Calculated properties

With r2SCAN, we obtain for 27H-SiC a n (E ⊥ c) of 2.562. Measurements on SiC (phase not stated) find a refractive index of 2.68 (at 496 nm, in the basal plane).
Calculations on Ba3Sr2Ti5O15 [C2/m] (on the r2SCAN structure) with G₀W₀@r2SCAN yield a theoretical E$_g$ of 3.26 eV. In the lab, Ba0.6Sr0.4TiO3 (alloy, Pm-3m) shows an optical gap of 3.1 eV (ceramic, UV-vis absorption).
With r2SCAN+SOC, we obtain for MnH₂Br₆ [C2/c] a MCA constant of 0.67 MJ/m³ and a magnetocrystalline energy of 0.97 meV per magnetic atom.
Calculations on the Mössbauer signal from 197Au nuclei in Au$_2$Mg$_2$La$_3$Si$_4$ [Immm, no. 71] with r2SCAN yield an Au quadrupole splitting of 3.17 mm/s, a zz component of the Au electric-field-gradient tensor in its principal axis system of 29.4 ×10²¹ V/m² and a η$_Q$(Au) of 0.31.
Calculations on Bi$_2$Au$_2$Sr$_3$ [C2/m, no. 12] with r2SCAN+rVV10 yield a zz component of the Au electric-field-gradient tensor in its principal axis system of 34.7 ×10²¹ V/m², a η$_Q$(Au) of 0.02, an absolute value of the nuclear quadrupole coupling constant of gold of 460 MHz and a highest nuclear quadrupole resonance frequency of gold of 230 MHz.
With r2SCAN+rVV10, we obtain for AuRbH$_2$F$_8$ [C2/m, no. 12] an absolute value of the nuclear quadrupole coupling constant of gold of 36.0 MHz and a highest nuclear quadrupole resonance frequency of gold of 19.0 MHz.
Calculations on VTiGeC [P6$_3$mc, no. 186] with r2SCAN+SOC yield a MCA constant of 0.038 MJ/m³ and a magnetocrystalline energy of 0.012 meV per magnetic atom.
With r2SCAN, we obtain for AuNiSe$_4$ [P2/m, no. 10] a Curie point of 232 K, a mean-field estimate of the ordering temperature of 340 K and a Curie-Weiss temperature θ$_{CW}$ of 340 K.
With r2SCAN+rVV10, we obtain for the Mössbauer signal from 189Os nuclei in OsKH$_2$Cl$_8$ [P$\bar{1}$, no. 2] an Os IS (vs. 189Ir source) of 0.12 mm/s, an electric quadrupole interaction parameter eQV_zz for osmium of -4.47 mm/s, a zz component of the Os electric-field-gradient tensor in its principal axis system of -6.27 ×10²¹ V/m² and a η$_Q$(Os) of 0.91.
Calculations on TlCs$_6$Te$_4$ [P6$_3$mc, no. 186] with r2SCAN+rVV10 yield a formation enthalpy of -1.12 eV atom⁻¹.
With HSE06 with a spin-orbit shift, we obtain for PtSe2 on Bi2Te2Se a theoretical E$_g$(bottom layer) of 0.506 eV and a theoretical E$_g$(top layer) of 1.741 eV.
With r2SCAN, we obtain for PdRh$_2$Sr$_8$ [P$\bar{1}$, no. 2] a zz component of the Rh electric-field-gradient tensor in its principal axis system of -3.54 ×10²¹ V/m², a η$_Q$(Rh) of 0.32, a zz component of the Pd electric-field-gradient tensor in its principal axis system of -4.34 ×10²¹ V/m², a η$_Q$(Pd) of 0.92, an absolute value of the nuclear quadrupole coupling constant of palladium of 69.3 MHz and a highest nuclear quadrupole resonance frequency of palladium of 18.6 MHz.
Calculations on electron carriers in Al$_2$BaSi$_3$O$_4$N$_4$ [Cmc2$_1$, no. 36] with r2SCAN+SOC yield an absolute Seebeck coefficient S(T = 300 K) at doping level N = 1e+21 cm⁻³ of -22 μV/K.
Calculations on aluminate sodalite Al$_6$Ca$_4$O$_{12}$Te with r2SCAN (remark: signs depend on the cell's orientation) yield a Pockels tensor component r$_{41}$ of 0.18 pm/V.
Calculations on the Mössbauer signal from 193Ir nuclei in IrTl$_3$Cl$_6$ [P2$_1$/c, no. 14] with r2SCAN+rVV10 yield an Ir quadrupole splitting of 0.22 mm/s, a zz component of the Ir electric-field-gradient tensor in its principal axis system of 1.25 ×10²¹ V/m² and a η$_Q$(Ir) of 0.92.
With r2SCAN, we obtain for Zn$_2$AuAg$_3$Mg$_3$ [P$\bar{6}$2m, no. 189] a η$_Q$(Ag) of 0.06.
Calculations on pyrochlore Ti$_2$Tb$_2$O$_7$ with r2SCAN yield a polaronic electron mass of 2.2 m0.
Calculations on hole-type charge carriers in rosenhahnite (Ca$_3$Si$_3$O$_{10}$H$_2$) with r2SCAN+SOC (remark: The holes are so heavy that they may hop rather than move in bands, which the calculation assumes) yield a peak τ-scaled power factor σS²/τ at 900 K of 5.4 ×10¹⁰ W/(m K² s).
With r2SCAN with HSE06 band edges, we obtain for a S-on-F substitution in β-AlF$_3$ (Wyckoff position 16h (0.18, 0.11, 0.53)) (remark: further charges may be stable) a (2+/3+) charge transition level above the VBM of 1.23 eV.
Calculations on AuAgK$_2$F$_6$ [I4/mmm, no. 139] with r2SCAN shifted to the HSE06 gap yield a refractive index at a wavelength of 589 nm of 1.10.
Calculations on RhYCa [I4mm, no. 107] with r2SCAN+rVV10 yield a zz component of the Y electric-field-gradient tensor in its principal axis system of 0.73 ×10²¹ V/m² and a η$_Q$(Y) of 0.00.
With r2SCAN+rVV10 with HSE06 band edges, we obtain for orthorhombic LaAsTe(100) deposited on orthorhombic Bi$_2$GeO$_5$(110) (remark: this method missed its lab check) a CBO (film relative to the substrate) of -0.08 eV.
With r2SCAN+SOC, we obtain for Rh$_2$NiBa [R3m, no. 160] a local orbital moment on Ni for spin quantisation along the c axis of 0.041 μB.
Calculations on the orthorhombic V$_3$B$_4$(001)/cubic CoO(100) interface with r2SCAN+rVV10 (remark: this method failed a lab check: work of separation) yield a separation work of 5.15 J/m².